DFT results

1. Ag3Ga8 in Pm-3m: r2SCAN meta-GGA unscreened plasma energy of free electrons 6.46 eV, lowest plasmon 13.07 eV, plasmonic quality −ε1/ε2 at 633 nm 1.5, sunlight absorbed by an opaque piece 18 %, daylight through a 10 nm film 17 %, mean interband ε2 from 800 to 2500 nm 78